ωB97M-V//r2SCAN+rVV10 predicts that the reaction [C5H13O2Si]* + Ru(tmm)(CO)3 → [C5H13O2Si]Ru(tmm)(CO)2* + CO (Ru(tmm)(CO)3 = tricarbonyl(trimethylenemethane)ruthenium) at a full inhibitor layer of trimethoxy(propyl)silane (bound by Si(nPr)(OMe)3 + H* → SiC5H13O2* + CH4O; 2.8 per nm²) on amorphous SiO2 with 4.1 OH per nm² (1.45 nm² cell) (remark: not checked against measurements; one patch of a glass that a learned potential made; the separated products may be too high; the slab has a lower form) has a reaction energy between isolated reactants and isolated products of 0.96 eV.

r2SCAN gives Ag on C's site in 3C-SiC [F-43m] a Bader charge of the Ag atom in charge state +3 of -0.71 e, a Bader charge of the Ag atom in charge state +2 of -0.69 e and a Bader charge of the Ag atom in charge state +1 of -0.70 e.

optB88-vdW//rev-vdW-DF2 gives the Ir(CH2CHCH2)2* fragmentation step giving Ir(CH2CHCH2)* + CH2CHCH2* on an IrAl(110) slab with an Al/Ir mixed termination (remark: this method puts whole depositions too far uphill; a bond is so stretched that an adsorbate may be little more than its pieces) a reaction energy with each species adsorbed separately of -0.39 eV.

RPBE//rev-vdW-DF2 predicts that the reaction AlH(N(CH3)2)2* → Al(N(CH3)2)2* + H* on Al/Co-terminated CoAl(110) (remark: this method puts whole depositions too far uphill) has a reaction energy with each species adsorbed separately of 0.00 eV.

scalar-relativistic Hartree-Fock gives the isolated neutral Sn–Te diatomic system (lowest electronic state found, relative to the separate atoms) (remark: not checked against measurements) an interatomic potential energy U(r) at r = 0.8 Å of 759.5 eV, an interatomic potential energy U(r) at r = 0.9 Å of 486.8 eV, an interatomic potential energy U(r) at r = 1 Å of 308.9 eV, an interatomic potential energy U(r) at r = 1.1 Å of 197.4 eV, an interatomic potential energy U(r) at r = 1.2 Å of 128.1 eV and an interatomic potential energy U(r) at r = 1.3 Å of 84.52 eV.

r2SCAN-D4//ωB97X-D3(BJ) gives formation of rearranged OAc⁺ from Ru(OAc) by electron impact in the gas phase (other products: Ru + 2e⁻) (remark: not checked against measurements; an atom's spin-orbit lowering may be too small) a thermodynamic threshold (T = 0 K) of 11.35 eV.

optB88-vdW//r2SCAN+rVV10 predicts that MoO2Cl2 adsorbed on a full inhibitor layer of butanethiol (bound by BuSH → C4H9S* + H*; 0.8 per nm²) on bare amorphous HfO2 substrate (1.19 nm² cell) (remark: not checked against measurements; one patch of a glass that a learned potential made) has an adsorption energy for molecular (undissociated) adsorption, negative if favourable of -2.28 eV.

r2SCAN on r2SCAN+rVV10 geometries gives a Ge atom (bonded to 3 Cu of the surface) of reacted GeCl2 (split into Ge (on Cu) and 2 × Cl (on Cu)) on bare Cu(111) (coverage 1.14 per nm²) (remark: other products may be lower) a Bader effective charge of germanium in the ground state of 0.19 e, a q_Bader(Ge) with the core hole (hole charge included) of -0.13 e and a Bader electron gain ΔN of the adsorbate in response to core ionization (overestimates the transferred charge) of 1.31.

r2SCAN predicts that the Σ3 (112) symmetric tilt grain boundary about the [1-10] axis in CsCl-type RuAl, with Mn substituting for Al (1.15 solute atoms per nm²) (remark: not checked against measurements) has a ΔE_seg, most stable site, referenced to the like site in bulk RuAl (negative for binding) of -0.11 eV.

one-shot HSE06 on r2SCAN+rVV10 orbitals and geometries predicts that a freestanding ZrO2 membrane with (-111) faces and 8 cation layers, derived from the monoclinic P21/c polymorph (in-plane lattice relaxed, with areas as cut, bare) (remark: not checked against measurements) has a γ_surf (mean of both faces) of 1.02 J m⁻² and a relative energy ΔE referenced to monoclinic P21/c bulk of 176.8 meV per cation.

scalar-relativistic MP2 gives an isolated pair of neutral Fe and Ba atoms (lowest electronic state found, head-on collision, by centre-of-mass energy) (remark: not checked against measurements; less sure, as one determinant describes the pair poorly) an internuclear separation at closest approach for E = 1 eV of 2.108 Å.

PBEsol predicts that monoclinic (P21/c) Hf0.5Zr0.5O2 with Al on 6.25% of the cation sites and Ta on 6.25% of the cation sites (stress-free, one quasi-random Hf14Zr14Al2Ta2O64 cell) (remark: not checked against measurements) has a total energy relative to the ferroelectric orthorhombic phase (Pca21) of -55.4 meV per formula unit.

r2SCAN + Boltzmann transport with electron-phonon scattering predicts that Heusler Pd2ScAl (remark: this method missed its lab check; the lattice has imaginary phonons at 295 K in one or more functionals) has a phonon-limited electrical resistivity at 295 K of 20.9 μΩ cm and a carrier mean free path of the electrons at 295 K, as the ρλ product over the electron-phonon resistivity of 4.59 nm.

r2SCAN+rVV10 gives HfCp(NMe2)3 adsorbed on bare rutile TiO2(110) (coverage 0.87 per nm², intact) (remark: at best metastable, as a reacted form is lower in r2SCAN+rVV10) a slab deformation energy of 1.06 eV, an adsorbate preparation energy of 1.11 eV, an interaction energy between the distorted adsorbate and distorted surface of -3.49 eV and an E_c^nl contribution to E_ads of -0.90 eV.

PBEsol predicts that the silicon–vacancy pair moving on the ruthenium sublattice in hcp Ru (path: the lowest for long-range travel) (remark: a rival form or path lies close; this method missed its lab check) has a pressure derivative of the migration barrier, dE_m/dP of 1.9 Å^3, a ∂E_m/∂ε_biax in the (001) plane, tensile strain positive of -85 meV/%, a lower limit over orientations of the slope of hopping barrier versus tensile strain, uniaxial loading along [100] of -75 meV/% and a max. dE_m/dε over orientations (uniaxial stress ∥ [100], tensile ε > 0) of 56 meV/%.

HISS predicts that an N vacancy with added 2 F near the interface of Si3N4 on Si(001) (0.1 Å into the Si from interface 1) (remark: one site in one model; not checked against measurements) has a defect passivation energy with chemical potentials set by F2 molecules (Fermi energy at Si midgap, negative if exothermic) of -10.08 eV and a passivation reaction energy (negative if exothermic) from 2 HF, releasing H2 (Fermi level at mid-gap of Si) of -4.00 eV.